Calculated properties

At the HSE06 hybrid DFT level, missing N atom near the interface of a SiO$_2$ film on GaN(1$\bar{1}$00) (distance from interface 2 into GaN = 4.4 Å, 4 bonds to Ga) (remark: one site in one model; a metastable level; this method missed its lab check) shows a Franck–Condon (vertical) charge transition level, +3 → +2, above the GaN valence band edge of 1.33 eV, a Franck-Condon relaxation energy in charge state +2 after the vertical transition from +3 of 0.96 eV, a Franck–Condon (vertical) charge transition level, +2 → +3, above the GaN valence band edge of -0.43 eV, a Franck-Condon relaxation energy in charge state +3 after the vertical transition from +2 of 0.80 eV and a mass-weighted structural difference between the equilibrium geometries in charge states +3 and +2 of 4.1 amu^½ Å.